DFT results

crystal & space group & system & method & remark & result \\
\hline
Au (single atom) / free-standing 1L h-BN with tetravacancy (1 B + 3 adjacent atoms missing) & - & relaxed adsorption geometry & r2SCAN+rVV10 & this method missed its lab check & distance of the atom from the monolayer mid-plane 1.59 angstrom \\
the gas-phase dissociative ionization e⁻ + SbO(OH)2 → SbO(OH) + OH⁺ + 2 e⁻ & - & - & B2GP-PLYP-D3(BJ)//ωB97X-D3(BJ) & not checked against measurements & E$_{th}$ (thermochemical, 0 K) 14.60 eV \\
polar orthorhombic ZrO$_{2}$ (space group Pca2₁) & - & lattice-matched to the polar phase's (111) plane under +3% biaxial strain, in its own preferred orientation by energy & r2SCAN+rVV10 & not checked against measurements & ΔE vs. polar Pca21 film 0.0 meV per formula unit \\
gas-phase dissociative ionization e⁻ + SnEtCl2 → SnEtCl + Cl⁺ + 2 e⁻ & - & - & B2GP-PLYP-D3(BJ)//ωB97X-D3(BJ) & not checked against measurements & E$_{th}$ (thermochemical, 0 K) 15.44 eV \\
the aqueous cleavage of the Si-O bond of Si(OCH3)2(CH2OC(O)(C(CH3)(=CH2)))-OCH3 by OH⁻ & - & 3 further explicit waters, etchant at 1 mol/L, associative path & r2SCAN-D4/SMD//B3LYP-D4 & this method missed its lab check & Gibbs free energy of the reactant complex relative to the separated reactants at 25 °C 27.9 kJ mol⁻¹; ΔG of TS1 for Si-O bond formation at 25 °C with respect to the separate reactants 51.7 kJ mol⁻¹; free energy ΔG of the reaction intermediate referenced to infinitely separated reactants (adduct, 25 °C) 5.7 kJ mol⁻¹; ΔG$_{TS2}$ (Si-O breaking + 2 H transfers, T = 25 °C, relative to the free reactants) 29.8 kJ mol⁻¹; Gibbs free energy of the product complex relative to the separated reactants at 25 °C -26.2 kJ mol⁻¹ \\
gaseous [BCl2(SH)]2 & - & - & PBE0-D3(BJ) & - & interatomic distance between the central boron atom and the chlorine atom of the ligand 1.791 angstrom; interatomic distance between the central boron atom and the sulfur atom of the ligand 1.990 angstrom; intrinsic atomic orbital partial charge on the central boron -0.04 e; QTAIM charge on the central B 1.82 e; interatomic distance between the two central atoms 2.637 angstrom \\
TiSi2 & Fddd & W on Si's site, with a the shortest axis and c the longest & r2SCAN + defect scattering theory & not checked against measurements & direction-averaged residual resistivity per atomic percent in the dilute limit 27.1 μΩ cm per at.%; dilute-limit defect resistivity per at.% for current along a 26.6 μΩ cm per at.%; specific residual resistivity along the b axis (dilute limit) 25.7 μΩ cm per at.%; out-of-plane (c-axis) residual resistivity per at.%, dilute limit 29.1 μΩ cm per at.% \\
fluorine incorporated in place of oxygen in an amorphous oxide of In, Ga and Zn in the atomic ratio 1:2:1 & - & oxygen position formerly bound to gallium (1.86 Å) and indium (2.06, 2.16 Å), electron chemical potential at the CBM, atomic references ½F$_{2}$ and ½O$_{2}$ & HSE06 (relaxed in HSE06) & a learned potential made the glass; not checked against measurements; one site in one model; may include the glass's own relaxation & formation energy of the defect in the +1 charge state -0.48 eV \\
pristine Ru(0001) & - & reaction AlMe2(OiPr) → AlMe(OiPr)* + Me* (AlMe2(OiPr) = isopropoxodimethylaluminium) at a full inhibitor layer of aniline (bound by aniline → C6H6N* + ½ H2; 1.9 per nm²), less one molecule per cell,, 1.57 nm² surface unit cell & r2SCAN+rVV10 & not checked against measurements & ΔE$_{rxn}$ (separated reactants → adsorbed products) -2.66 eV \\
dissociation of gaseous Pt(PF$_{3}$)$_{4}$ into Pt(PF$_{3}$)$_{3}$ and PF$_{3}$ & - & - & ωB97M-V//ωB97X-D3(BJ) & not checked against measurements & bond dissociation energy D_0 1.26 eV \\
Si-O hydrolysis step in acidic wet etching of SiO$_{2}$ (modeled by the Si(OH)$_{3}$-OSiH$_{3}$ cluster) with aqueous H$_{3}$O⁺ & - & no further explicit waters, etchant at 1 mol/L, associative path & ωB97M-V/SMD//B3LYP-D4 & this method missed its lab check; with so few waters the separated reactants lie too high, so the etchant seems too reactive & maximum Gibbs energy rise from the reactants or any minimum to a later transition state at 25 °C 76.2 kJ mol⁻¹; log10 k (Eyring, per bond, k in s⁻¹, 25 °C, 1 M etchant) -0.6; common logarithm of the per-bond second-order rate constant k$_{2}$ in L mol⁻¹ s⁻¹ (Eyring theory, 25 °C, infinite dilution) -0.6 \\
CH3CH2CH3 adsorbed on Si-terminated CoSi2(111) & - & - & optB88-vdW//rev-vdW-DF2 & the same calculation in rev-vdW-DF2 missed its lab check on binding energies & harmonic Gibbs free energy of adsorption at 10 Pa and 200 °C 0.71 eV; harmonic Gibbs free energy of adsorption at 10 Pa and 300 °C 0.92 eV; harmonic Gibbs free energy of adsorption at 10 Pa and 400 °C 1.13 eV \\
gaseous TeHMe & - & name: hydrido(methyl)tellurium & ωB97M-V without VV10//ωB97X-D3(BJ) & not checked against measurements & rotationally averaged electronic polarisability in the static limit 8.39 Å^3 \\
amorphous SiO$_{2}$ film surface with an areal OH density of 4.1/nm² & - & reaction O-H* + Ru(tmm)(CO)3 → O-Ru(CO)3(tmm·H)* (Ru(tmm)(CO)3 = tricarbonyl(trimethylenemethane)ruthenium) at a full inhibitor layer of acetic acid (bound by AcOH + OH* → C2H3O2* + H2O; 3.4 per nm²), less one molecule per cell,, 1.45 nm² periodic slab, gas held at 10 Pa & transition-state theory on HSE06-D3(BJ)//r2SCAN+rVV10 & not checked against measurements; one patch of a glass that a learned potential made; the slab has a lower form; with estimated vibrations & activation energy for reaction out of the adsorbed state from the Arrhenius equation at 250 °C 1.33 eV; log10(k/s⁻¹) from the adsorbed state at 250 °C -0.3; decadic logarithm of the reverse reaction rate constant, k in s⁻¹, at 250 °C 3.0; log10 of the one-way (forward) rate per site in s⁻¹ at 250 °C, with no reverse reaction -8.6 \\
CuAl2 & I4/mcm & free-standing 0.65 nm diameter [001] nanowire, 11 atoms per repeat, as Al7Cu4 & RPBE on rescaled r2SCAN geometries & partly reconstructed from the ideal cut & density of states at the Fermi level 0.400 states/(eV atom) \\
rutile-structured TiO$_{2}$ with 2 aluminum substituted for titanium and 1 missing oxygen atom per 16 formula units & - & epitaxial (110) film at a biaxial strain of +2%, most stable of the arrangements tested, Cm phase, in the ideal rutile frame with a ≤ b & DFT (LDA) & not checked against measurements; the rutile cell can't hold a distortion that may lower it; for one orientation of the dopants; undoped rutile TiO2 comes out much too soft; includes local shifts around the defects & mean polar off-centring of titanium along the a axis 0.034 angstrom; average polar shift of Ti in the b direction 0.034 angstrom; mean Ti polar displacement ⟨u$_{c}$⟩ 0.055 angstrom \\
η2-CuAl & - & - & DFT (r2SCAN) & not checked against measurements & specific Sharvin conductance, (001) plane 0.620 ×10¹⁵ S/m²; specific Sharvin conductance, (100) plane 0.552 ×10¹⁵ S/m²; specific Sharvin conductance, (010) plane 0.629 ×10¹⁵ S/m²; specific Sharvin conductance, (110) plane 0.628 ×10¹⁵ S/m²; specific Sharvin conductance, (101) plane 0.584 ×10¹⁵ S/m²; specific Sharvin conductance, (011) plane 0.660 ×10¹⁵ S/m² \\
NiAs-type RhTe & - & r2SCAN lattice parameters and atomic positions & LAK + Boltzmann transport with a constant relaxation time & the same calculation in r2SCAN missed its lab check on Hall coefficients for a constant mean free path; the mean Hall coefficient's sign depends on the scattering that is assumed & ordinary R$_{H}$ (B ∥ a, B → 0, 295 K) 0.934 ×10⁻¹⁰ m³/C; weak-field ordinary Hall constant at 295 K for a c-axis field (positive if hole-like) -1.95 ×10⁻¹⁰ m³/C; direction-averaged ordinary low-field Hall coefficient R$_{H}$ at 295 K (negative for electrons) -0.027 ×10⁻¹⁰ m³/C \\
Cu2O(100) with 5.6 bridging OH per nm² (a model of copper's native oxide) & - & reaction C5H7O2* + H* → Hacac at a full inhibitor layer of acetylacetone (enol) (bound by Hacac + OH* → C5H7O2* + H2O; 2.8 per nm²), 1.43 nm² cell & HSE06-D3(BJ)//r2SCAN+rVV10 & r2SCAN+rVV10 missed its lab check on layers' densities and losses & E$_{rxn}$, adsorbed final state 2.22 eV \\
ZnInGaO$_{4}$ & R3m & strontium incorporated on the zinc sublattice & DD-RSH-CAM & this charge state isn't settled & nearest-neighbour distance d$_{NN}$ of Sr (neighbour: O), charge +2 2.22 angstrom; off-center displacement of Sr (charge state +2) 0.90 angstrom; nearest-neighbour distance d$_{NN}$ of Sr (neighbour: O), charge +1 2.26 angstrom; off-center displacement of Sr (charge state +1) 0.09 angstrom; nearest-neighbour distance d$_{NN}$ of Sr (neighbour: O), charge 0 2.25 angstrom; off-center displacement of Sr (charge state 0) 0.08 angstrom \\
2H-MoTe2 (P63/mmc) with Nb on 3.12% of the Mo sites (4.1×10²⁰ cm⁻³) & - & bulk layered crystal, periodic array of neutral dopants, at the undoped r2SCAN+rVV10 lattice, no spin-orbit coupling & r2SCAN on r2SCAN+rVV10 geometries & not checked against measurements & energy of the conduction valley at K relative to the band edge (undoped host) 0.139 eV; change on doping in the energy of the conduction valley at K relative to the band edge 0.006 eV; depth of the valence valley at K below the valence band edge (undoped host) 0.071 eV; change on doping in the depth of the valence valley at K below the valence band edge -0.025 eV \\
single W atom on free-standing graphene with a single C vacancy (biaxial tension, 4%) & - & - & RPBE on r2SCAN+rVV10 geometries & not checked against measurements; leaving the opening costs more & through-sheet diffusion barrier from where the atom lands 2.92 eV \\
ordered Hf$_{0.5}$Zr$_{0.5}$O$_{2}$ & Cmmm & silicon interstitial & hybrid DFT (HSE06) & this charge state isn't settled & nearest-neighbour distance d$_{NN}$ of Si (neighbour: O), charge +4 1.64 angstrom; nearest-neighbour distance d$_{NN}$ of Si (neighbour: O), charge +2 1.67 angstrom; nearest-neighbour distance d$_{NN}$ of Si (neighbour: O), charge -2 1.79 angstrom; nearest-neighbour distance d$_{NN}$ of Si (neighbour: Hf), charge -4 2.53 angstrom \\
bcc Mo(110) / MnP-type NiSi(010) junction & - & bottom-up sequence, lattice matching 12:3 (surface cells), largest strain 1%, in-plane rotation of close-packed rows 22° per successive crystal & DFT (r2SCAN) & an idealized interface & interlayer distance, lower Mo to upper NiSi 2.11 angstrom; shortest cross-interface Mo-Si distance, bottom Mo to top NiSi 2.47 angstrom; shortest cross-interface Mo-Ni distance, bottom Mo to top NiSi 2.44 angstrom \\
gas-phase reaction Ir(thd)(chd) → Ir(chd) + thd & - & chd: 1,3-cyclohexadiene, thd: 2,2,6,6-tetramethyl-3,5-heptanedionato & PBE0-D3(BJ) & not checked against measurements & bond strength as the dissociation enthalpy at T = 298 K 503.9 kJ mol⁻¹; entropy of reaction, ΔS$_{rxn}$ (T = 298 K, P = 1 bar) 239 J/(mol K) \\
rocksalt MgO with 1 Mg replaced by Be in a supercell of 16 formula units & - & (001) film coherently strained to TiN, space group Cm & r2SCAN+rVV10 & not checked against measurements & ΔE$_{strain}$ relative to the unstrained structure 4.9 meV per formula unit; average in-plane stress (tensile positive) 3.5 GPa; in-plane biaxial strain (tensile positive) 1.18 % \\
cubic Y$_{2}$O$_{3}$ & Ia-3 & ruthenium interstitial & DD-RSH-CAM & a lower state may be missing; less sure for a partly filled d or f shell; the host's gap may be too wide; this method missed its lab check & (2−/0) CTL above the VBM 6.16 eV; (2−/0) CTL below the CBM 0.92 eV \\
amorphous In-Ga-Zn oxide (In:Ga:Zn = 2:1:1) & - & O atom (bonded to 3 In at 2.00 to 2.07 Å), defect-free, quenched sample 1 & LAK on r2SCAN geometries & such values missed their lab check; a learned potential made the glass & C_Q(¹⁷O) 4.60 MHz \\
zinc blende Al$_{0.75}$Sc$_{0.25}$N doped with 8.33% Y on the cation sites & - & no applied stress, one SQS realization with cell contents Al$_{32}$Sc$_{12}$Y$_{4}$N$_{48}$ & r2SCAN+rVV10 & - & V/N$_{cation}$ 23.72 Å^3 \\
isolated neutral P–Nb atom pair & - & ΔE = E$_{pair}$ − ΣE_atom, lowest electronic state identified & scalar-relativistic ωB97M-V & not checked against measurements & interaction energy ΔE$_{int}$ at 0.2 Å 11193.4 eV; interaction energy ΔE$_{int}$ at 0.25 Å 6854.0 eV; interaction energy ΔE$_{int}$ at 0.3 Å 4478.8 eV; interaction energy ΔE$_{int}$ at 0.35 Å 3101.4 eV; interaction energy ΔE$_{int}$ at 0.4 Å 2237.3 eV; interaction energy ΔE$_{int}$ at 0.45 Å 1613.8 eV \\
OsAl & Pm-3m & diffusion of interstitial carbon, rate-limiting transition state for 3D diffusion, C with 2 Os and 2 Al neighbors & DFT (r2SCAN) & - & nearest C–Os separation 1.84 angstrom; nearest C–Al separation 2.03 angstrom; distance between the C atom and the closest Os site of the perfect lattice 1.60 angstrom; jump length of C 1.50 angstrom \\
TiN & Fm-3m & randomly distributed H_N substitutional defects, N-site fraction 12%, overall site fraction 5.8/100 & r2SCAN on PBEsol geometries & - & density of states at the Fermi level 0.39 states/(eV atom) \\